Calculated properties

crystal, space group, method, remark, frequency of the q = 0 transverse optical mode [cm^-1], experiment
rock-salt calcium sulfide, Fm-3m, vdW-DF2, -, 210, zone-centre TO phonon = 229 cm⁻¹
cubic aluminum antimonide, -, r2SCANh, -, 318, "zone-centre TO phonon = 318 cm⁻¹ (zincblende, 298 K)"
fluorite cadmium fluoride, -, LDA, -, 237, "zone-centre TO phonon = 204 cm⁻¹ (fluorite, single crystal, infrared)"
chalcostibite CuSbS2, Pnma, r2SCAN+D3, the highest polar mode's, 350, -